DFT results

Crystal	Space group	Case	Theory	Remark	Isotropic ¹¹B hyperfine coupling a [MHz]	Axial ¹¹B hyperfine coupling b (A∥ = a + 2b) [MHz]	Quadrupole coupling eQVzz/h of ¹¹B [MHz]	Net spin on the atom (in its Voronoi cell) [electrons]
h-BN	P63/mmc	B on N's site next to N on B's site, at the measured lattice, charge -1, spin 1/2, about C1 symmetry, nucleus: B with 3 N at 1.46 to 1.49 Å, 4.88 Å from the atom with the most spin	DD-PBE0 on HSE06 geometries	this charge is never the stable one	3.27	2.04	3.07	0.029